Crystal, Symmetry, Method, Hole mass (harmonic mean over directions) [m_e]
Sn2HfSiO6, R3, r²SCAN+rVV10, 0.460